First-principles data

Compound; Symmetry; Case; Functional; Mean distance to the closest neighbouring atom [Å]; Slab thickness between the outermost nuclei [Å]; Closest atom–atom distance [Å]
Zr3NO(0001) surface; R-3; d_slab = 15.6 Å; r2SCAN; 2.200; 14.89; 2.078
Ge6SiC(010) surface; Cm; d_slab = 9.4 Å; r2SCAN; 2.183; 8.698; 1.830